[TASK on r²SCAN geometries] BAs (F-43m) with Si on 6.25% of the B sites (2.3×10²¹ cm⁻³), periodic array of neutral dopants, at the undoped r2SCAN lattice, no spin-orbit coupling (remark: the same calculation in HSE06 missed its lab check): computed change in the band gap (undoped host with as many electrons in jellium) = -0.039 eV, optical effective mass (undoped host with as many electrons in jellium) = 0.386 m_e, unscreened plasma energy (undoped host with as many electrons in jellium) = 2.85 eV